Computed values

1. cubic Rh (space group Fm-3m), (111) face, film 10.9 angstroms in thickness: PET-OMAD-S (machine-learned potential) surface formation energy 2.2 J/m^2
2. monoclinic ordered In$_{0.8}$Al$_{0.2}$N (space group C2/m), (110) face, film 9.1 angstroms in thickness: PET-OMat-S (machine-learned potential) surface formation energy 1.5 J/m^2
3. tetragonal TiRhCoAl (space group P4mm), (110) face, film 4.2 angstroms in thickness: PET-OMat-S (machine-learned potential) surface formation energy 1.8 J/m^2
4. cubic SrF$_{2}$ (space group Fm-3m), (111) face, film 16.9 angstroms in thickness: PET-OMat-S (machine-learned potential) surface formation energy 0.4 J/m^2 [measured: surface energy 0.42 J/m² (single crystal, (111) face, cleavage)]
5. rhombohedral InGaZnO$_{4}$ (space group R3m), (11-20) face, film 5.0 angstroms in thickness: PBEsol surface formation energy 1.2 J/m^2
6. CaLiAs (space group P-62m), (10-10) surface, 18.6 Å film: r²SCAN (remark: doubtful: it includes the strain energy of another functional's geometry) surface formation energy 1.0 J/m^2
7. Mn2SbBi (space group P-6m2), (11-20) surface, 8.4 Å film: PW91 (remark: doubtful: it includes the strain energy of another functional's geometry) surface formation energy 0.8 J/m^2
8. Si2CGe (space group P3m1), (11-20) surface, 5.1 Å film: PBE (remark: doubtful: it includes the strain energy of another functional's geometry) surface formation energy 0.6 J/m^2
9. monoclinic Ga$_{2}$Se$_{3}$, (010) face, film 12.0 angstroms in thickness: PET-OMAD-S (machine-learned potential) surface formation energy 0.4 J/m^2
10. monoclinic Si$_{2}$GeN$_{4}$ (space group P2$_{1}$/m), (010) face, film 4.4 angstroms in thickness: PET-MAD-S 1.6+D3(BJ) (machine-learned potential) surface formation energy 3.0 J/m^2
11. cubic Li$_{2}$S, (110) face, film 8.1 angstroms in thickness: RPBE (remark: doubtful: it includes the strain energy of another functional's geometry) surface formation energy 0.5 J/m^2
12. orthorhombic Co$_{2}$Ge (space group Pnma), (010) face, film 7.6 angstroms in thickness: PBEsol surface formation energy 2.1 J/m^2